DFT results

## Fe4BaCsAs4 (space group P4/mmm, #123)
r2SCAN results
largest atomic moment: 2.94 μB
magnetisation: 0.00 T
size of the spin polarisation at Fermi level: 0.00 %
lead of parallel spins over the best other order: -282 meV per magnetic atom